Calculated properties

## Ir(111) (clean surface), ordered monolayer of the phosphonic acid C11H25O3P (R-PO(OH)2 → RPO3H* + ½ H2, R = undecyl), molecules packed at 5.24 per nm², 1 to a cell
rev-vdW-DF2 results
remark: not checked against measurements; a thicker slab probably binds a little more strongly
monolayer formation energy per molecule from the uncoated substrate and the vapor (negative values favorable): -2.02 eV
area-normalized reaction energy with respect to the uncoated substrate and the vapor (negative values favorable): -10.6 eV/nm²

## Co(0001) (clean surface), ordered monolayer of the carboxylic acid C13H23F3O2 (R-COOH → RCOO* + ½ H2, R = 12,12,12-trifluorododecyl), molecules packed at 3.81 per nm², 1 to a cell
optB88-vdW on rev-vdW-DF2 geometries results
remark: not checked against measurements
monolayer formation energy per molecule from the uncoated substrate and the vapor (negative values favorable): -2.45 eV

## Al(111) (clean surface), ordered monolayer of the carboxylic acid C19H38O2 (R-COOH → RCOO* + ½ H2, R = octadecyl), molecules packed at 3.63 per nm², 1 to a cell
r2SCAN+rVV10 on rev-vdW-DF2 geometries results
remark: not checked against measurements; a thicker slab binds a little more weakly
monolayer formation energy per molecule from the uncoated substrate and the vapor (negative values favorable): -3.17 eV

## pristine AlN(10-10), ordered monolayer of the phosphonic acid C12H24F3O3P (R-PO(OH)2 → RPO3H* + H*, R = 12,12,12-trifluorododecyl, H* on a surface anion), molecules packed at 3.24 per nm², 1 to a cell
rev-vdW-DF2 results
remark: not checked against measurements; protons moved, so the layer isn't quite the equation's product
monolayer formation energy per molecule from the uncoated substrate and the vapor (negative values favorable): -7.45 eV
area-normalized reaction energy with respect to the uncoated substrate and the vapor (negative values favorable): -24.1 eV/nm²